Task: estimate the r2SCAN+rVV10 result for pyrochlore La2Zr2O7 (110) grown on fcc Al (110) (remark: this method missed its lab check).
Answer: out-of-plane electronic dielectric constant of the film 4.49

Task: estimate the r2SCAN+rVV10 result for orthorhombic FeP2 (101) grown on tetragonal BaTiO3 (100).
Answer: separation work 1.87 J m⁻², shortest interfacial contact distance 1.68 angstrom and potential step due to the interface dipole 0.31 eV

Task: estimate the r2SCAN+rVV10 result for tetragonal BaMoO4 (101) grown on ferroelectric orthorhombic ZrO2 (100).
Answer: separation work 0.64 J m⁻², shortest interfacial contact distance 2.20 angstrom and potential step due to the interface dipole -2.08 eV

Task: estimate the r2SCAN+rVV10 with HSE06 band edges result for the rhombohedral MoS2 (0001)/tetragonal ZnSnAs2 (110) heterointerface.
Answer: band offset VBM(MoS2) − VBM(ZnSnAs2) -0.50 eV and band offset CBM(MoS2) − CBM(ZnSnAs2) 0.27 eV

Q: What does r2SCAN with HSE06 band edges give for the Yb3Ge5–c-BN (110) interface (remark: this method failed its lab check)?
A: The n-type barrier height is 1.87 eV and the p-type barrier height is 3.91 eV.

Task: estimate the r2SCAN+rVV10 result for P-3m1 Sc2C(10-10) on P2/c YTaO4(001).
Answer: shortest interfacial contact distance 2.04 angstrom and potential step due to the interface dipole -0.83 eV

Task: estimate the r2SCAN+rVV10 with HSE06 band edges result for rhombohedral YOF (01-12) with a tetragonal Mo3B2 (100) overlayer (remark: this method failed a lab check: a barrier's change between two metals on one substrate).
Answer: n-type barrier height 2.16 eV and p-type barrier height 4.50 eV

Q: What does r2SCAN+rVV10 give for P4/nmm SnO(001) on P4/nmm BiOF(001)?
A: The separation work is 0.36 J m⁻², the shortest interfacial contact distance is 3.76 angstrom and the potential step due to the interface dipole is -0.26 eV.

Q: What does r2SCAN+rVV10 give for orthorhombic Y4C5 (100) grown on cubic AgCl (110)?
A: The shortest interfacial contact distance is 2.30 angstrom and the potential step due to the interface dipole is -1.67 eV.

Task: estimate the HSE06 with spin–orbit coupling result for the interface of Zn0.75Cd0.25Se0.4375Te0.5625 with InP, (110) orientation, at the in-plane lattice constant of InP (remark: this method failed a lab check: barrier for electrons).
Answer: band offset CBM(InP) − CBM(Zn0.75Cd0.25Se0.4375Te0.5625) -0.474 eV

Q: What does r2SCAN+rVV10 give for Cmcm Zr3AlN(001) on P63/mmc Er(10-11)?
A: The separation work is 2.68 J m⁻², the shortest interfacial contact distance is 2.94 angstrom and the work function of Zr3AlN minus that of Er is 0.60 eV.

Task: estimate the r2SCAN+rVV10 result for bcc Ra (100) grown on SiO2 (100) [I-42d].
Answer: shortest interfacial contact distance 2.64 angstrom

Q: What does HSE06 with r2SCAN's spin-orbit shift give for PtTeSe on WSSe?
A: The calculated band gap of WSSe is 1.904 eV and the calculated band gap of PtTeSe is 1.131 eV.

Task: estimate the a dielectric-dependent hybrid with spin–orbit coupling result for the interface of LaLuO3 with PbZrO3, (001) orientation, at the in-plane lattice constant of LaLuO3 (remark: this method failed a lab check: barrier for electrons).
Answer: band offset CBM(PbZrO3) − CBM(LaLuO3) -3.030 eV

Task: estimate the HSE06 result for the tetragonal HgCdTe2 (001) [zincblende (100)]/γ-AgI (100) heterointerface (remark: not checked against measurements).
Answer: band offset VBM(HgCdTe2) − VBM(AgI) 0.24 eV and band offset CBM(HgCdTe2) − CBM(AgI) -1.58 eV

Task: estimate the r2SCAN+rVV10 result for hexagonal MnAs (10-10) grown on C49 ZrSi2 (010).
Answer: separation work 2.34 J m⁻², shortest interfacial contact distance 2.57 angstrom and work function of MnAs minus that of ZrSi2 1.58 eV